Crystal & Space group & Case & Functional & Remark & Result \\
\hline
monolayer of MoS2 & - & one impact of a neutral 15 eV Ar atom, incident along the normal, aimed at a point 0.1 Å from the middle of the widest gap between the top atoms, on a line that passes 1.73 Å from S at the top and 1.87 Å from S at the top, slab at 0 K, at the moment of the greatest force on the projectile & r2SCAN molecular dynamics & one trajectory, not a mean & total force on the impinging particle 12.1 eV/Å; rNN(projectile–S) 2.12 angstrom; projectile depth d below the host's uppermost atom (d < 0 above it) -0.85 angstrom; projectile KE 5.00 eV \\
TiN(001)/amorphous HfO2/TiN(001) with an excess of 5.2 O atoms nm⁻² & - & Ti atom (bonded to 5 O at 1.87 to 2.16 Å and 1 N at 2.04 Å; 3.2 Å from the defect's centre; 2.0 Å into the amorphous HfO2 from the electrode's outer plane) at Al on N's site (0.7 Å outside the electrode's outer plane) in a stack & r²SCAN & one small model of the interface; the stack has a lower, rebuilt form; includes a wider rearrangement of the stack; atoms move off their sites & ground-state net Bader charge on the titanium atom 2.20 e; core-hole-induced increase in on-site electron occupation for bands within about 1 eV of EF 1.17 \\
diamond cubic Si & - & S at a substitutional site, charge +1, spin 1/2, about C3v symmetry, nucleus: Si with 4 Si at 2.36 to 2.37 Å, 8.06 Å from the atom with the most spin, mean of 3 alike & r2SCAN on HSE06 geometries & - & spin density integrated over the atom's Voronoi cell 0.005 electrons \\
pristine (-111) facet of monoclinic-phase HfO2 & - & ordered monolayer of the phosphonic acid C12H27O3P (R-PO(OH)2 → RPO3H* + H*, R = dodecyl, H* on a surface anion), 4.58 molecules/nm², 2 per cell & rev-vdW-DF2 & a proton has passed between the heads, so the equation gives their average form & N_gauche in the tails 0 per cell; mean molecule–substrate bond count 1.5 per molecule; average O–Hf bond length (molecule–surface) 2.16 angstrom \\
reaction Al(hfac)(CH3)2* → Al(hfac)(CH3)* + CH3* on Rh(111) & - & hfac: hexafluoroacetylacetonate & harmonic transition-state theory on RPBE//rev-vdW-DF2 & a bond is so stretched that an adsorbate may be little more than its pieces; the barrier may be far too high, as the path may not begin at the reactant's lowest pose; the path may not begin at the reactant's pose; the reactant is unbound in this method, so this means little & lg(k_fwd/s⁻¹) at 200 °C 9.1; lg(k_fwd/s⁻¹) at 300 °C 9.7; lg(k_fwd/s⁻¹) at 400 °C 10.1 \\
single Rh adatom on diamond(111), with one H on each top C atom & - & - & r2SCAN+rVV10 & this method missed its lab check on metal adatoms; it has partly or wholly broken a bond of the surface & adsorption energy relative to the free atom (negative = bound) -1.543 eV \\
α-cristobalite SiO2(101) with 4.9 single Si-OH groups per nm² & - & reaction O-H* + SiMe3Cl + NMe3 → O-SiMe3* + NMe3·HCl (first ligand exchange), 1.63 nm² slab cell & HSE06-D3(BJ)//r2SCAN+rVV10 & r2SCAN+rVV10 missed its lab check on barriers; a lower path may exist; the relay never takes the proton & activation barrier relative to the adsorbed state 1.21 eV; transition-state energy relative to the separated reactants -0.35 eV; reverse barrier from the adsorbed products 1.14 eV \\
NiCl2(10-14) with an extra NiCl2 formula unit & - & reaction Ni* + 2 Cl* → NiCl2(g) at the added Ni atom (originally bonded to 4 Cl), lateral cell area of 1.44 nm² & HSE06-D3(BJ)//r2SCAN+rVV10 & not checked against measurements & ΔE_des of the etch product 1.48 eV \\
GaN (P63mc) at a doping level of 2.7×10²¹ cm⁻³ (6.25% substitution of N by O) & - & periodic neutral impurities, r2SCAN lattice of the undoped host, spin-orbit coupling neglected & TASK on r2SCAN geometries & the same calculation in HSE06 missed its lab check & Burstein–Moss shift of the undoped host at the same electron concentration in the rigid-band approximation 2.227 eV; optical mass m_opt of the unperturbed host bands filled to the same electron concentration 0.603 m₀; unscreened plasma frequency ħω_p (rigid-band model of the undoped host, same electron density) 2.51 eV \\
a-Al2O3 with OH coverage of 7.2 nm⁻² & - & Si atom (bonded to 4 Cl, and to O of the surface) of intact adsorbed SiCl4, surface coverage 0.90 nm⁻² & r2SCAN on r2SCAN+rVV10 geometries & one small patch, and a learned potential made the glass; the surface is metastable, as it has a lower form; a bond of the surface opens & net Bader charge of the silicon atom in the ground state 2.94 e; Bader charge of Si with the core hole (hole charge included) 2.34 e; increase in the adsorbate's Bader electron population with the core hole (an overestimate of the charge transfer) 0.22 \\
amorphous In-Ga-Zn oxide (In:Ga:Zn = 4:2:3) & - & In atom (bonded to 5 O at 2.09 to 2.18 Å), defect-free, quenched sample 1 & LAK on r2SCAN geometries & such values missed their lab check, which had only other elements; a learned potential made the glass & C_Q (e²qQ/h) of ¹¹⁵In 200 MHz \\
Cu & #225 & (111) cleavage with Pb replacing Cu atoms at the fracture plane, lead sheet concentration 4.52/nm², equivalent to 1 in every 4 primitive planar cells, neutral supercell, split at an interlayer distance of 2.06 Å & r²SCAN & - & tensile stress across the cleavage plane when rigidly opened by 0.25 Å 12.4 GPa; tensile stress across the cleavage plane when rigidly opened by 0.45 Å 14.2 GPa; tensile stress across the cleavage plane when rigidly opened by 0.65 Å 13.4 GPa; tensile stress across the cleavage plane when rigidly opened by 0.9 Å 11.3 GPa; tensile stress across the cleavage plane when rigidly opened by 1.4 Å 6.76 GPa; tensile stress across the cleavage plane when rigidly opened by 2.2 Å 2.33 GPa \\
tricarbonyl(2,3-dimethylbutadiene)ruthenium adsorbed on β-Si3N4(0001) with 6.0 F and 6.0 NH per nm² & - & 0.67 intact molecules per nm² & r2SCAN+rVV10 & - & deformation energy of the substrate 0.01 eV; E_def(adsorbate) 0.03 eV; interaction energy of adsorbate and substrate frozen in their adsorbed geometries -0.68 eV; Ec^nl contribution to E_ads -0.46 eV \\
glassy InGaZnO4 & - & Zn atom (with a share of the trapped electrons; neighbours O at 1.98, 1.99 and 2.17 Å; nearest metal In at 2.57 Å; 1.68 Å from the defect) at an O vacancy (charge 0; the missing O was bonded to 3 In and 1 Zn; nearest metals In at 1.7 Å, Zn at 1.7 Å, In at 2.3 Å, In at 2.6 Å and Ga at 3.6 Å) & r²SCAN & not checked against measurements; a learned potential made the glass; with the core hole its sign may differ & initial-state Zn 1s core-level shift (CLS) from the mean Zn binding energy in the defect-free film 1.09 eV; change in the atom's initial-state Zn 1s binding energy on introducing the defect 0.63 eV \\
gaseous Ta(NEtMe)2 & - & name: bis(ethylmethylamido)tantalum & binary-encounter-Bethe (BEB) theory on Hartree-Fock orbitals with an ωB97M-V threshold & not checked against measurements; Hartree-Fock's electronic state may differ from DFT's & Maxwellian EII rate coefficient at kT_e = 2 eV 2.5e-15 m³/s; Maxwellian EII rate coefficient at kT_e = 3 eV 1.1e-14 m³/s; Maxwellian EII rate coefficient at kT_e = 5 eV 5e-14 m³/s; Maxwellian EII rate coefficient at kT_e = 10 eV 2.1e-13 m³/s \\
clean molybdenum (110) surface & - & reaction [C6H5N]H* + MoO2Br2 → [C6H5N]MoO2Br* + HBr at a full inhibitor layer of aniline (bound by aniline → C6H6N* + ½ H2; 2.6 per nm²), in-plane cell area 1.54 nm², pressure of the gas 10 Pa & transition-state theory on optB88-vdW//r2SCAN+rVV10 & not checked against measurements; with estimated vibrations & log10 of the net rate per site in s⁻¹ at 250 °C, ignoring competing reactions -5.7; log10 of the net rate per site in s⁻¹ at 400 °C, ignoring competing reactions -4.7; log10 of the net rate per site in s⁻¹ at 550 °C, ignoring competing reactions -4.1 \\
Al2Ti & Cmmm & Ti on Al's site, the 2b Al site, with the a axis shorter than b & RPBE + defect scattering theory & not checked against measurements; it's magnetic in only some functionals & orientationally averaged specific residual resistivity (dilute limit) 32.1 μΩ cm per at.% \\
bare anatase TiO2(101) & - & etch step CH2F2(g) → CH2F (on 1 O and 1 Ti) + F (on 1 Ti) (CH2F2 breaking its C-F bond), 1.16 nm² cell & r2SCAN+rVV10 & not checked against measurements & reactant adsorption energy (negative if bound) -0.59 eV; reaction energy ΔEr (product relative to isolated reactants) -1.39 eV \\
zinc selenide (ZnSe) & #216 & mercury replacing zinc at the intrinsic stacking fault on the (111) plane, q = 0 & PBEsol on r2SCAN geometries & not checked against measurements & segregation energy at the site closest to the fault plane (negative = bound) -0.010 eV \\
monoclinic (P21/c) ZrO2 with La on 6.25% of the cation sites and compensating vacancies on 1.56% of the O sites & - & clamped to the polar phase's (111) plane at -3% biaxial strain, in its own lowest orientation, one quasi-random Zr30La2O63 cell & DFT-LDA & not checked against measurements & shortest lattice parameter of the pseudocubic cell 5.083 angstrom; median of the three pseudocubic lattice parameters 5.099 angstrom; longest pseudocubic lattice constant 5.218 angstrom \\
WSi2 & I4/mmm & free-standing 1.95 nm thick (001) film, 15 atomic layers, both faces Si-terminated and cut 1.29 Å above the next W layer & r²SCAN & - & relaxed interlayer distance between layers 1 and 2 from the top 1.250 angstrom; relaxed interlayer distance between layers 2 and 3 from the top 1.265 angstrom; relaxed interlayer distance between layers 3 and 4 from the top 1.293 angstrom \\
gas-phase dissociative ionization e⁻ + Te(vinyl)Cl → Te(vinyl) + Cl⁺ + 2 e⁻ & - & - & CCSD(T)//ωB97X-D3(BJ) & not checked against measurements & thermochemical threshold at 0 K 15.47 eV \\
Hf + Pt system (two neutral atoms in free space) & - & lowest state found, classical two-body scattering using the repulsive portion of V(R), COM collision energy & scalar-relativistic PBE0 & not checked against measurements & elastic momentum-transfer cross section Qm at 100 eV 5.16 Å²; elastic momentum-transfer cross section Qm at 300 eV 3.53 Å²; elastic momentum-transfer cross section Qm at 1000 eV 2.15 Å²; elastic momentum-transfer cross section Qm at 3000 eV 1.28 Å² \\
amorphous indium gallium zinc oxide (In:Ga:Zn = 5:1:3 in atomic ratio) with interstitial hydrogen & - & model 3 (168 atoms/cell), Fermi level at EC, reservoir ½H2 & HSE06 (relaxed in HSE06) & a learned potential made the glass; not checked against measurements & E_form (q = +1, most stable site) -1.35 eV; E_form at the most stable site (q = -1, hydride only for q = -1) 1.18 eV \\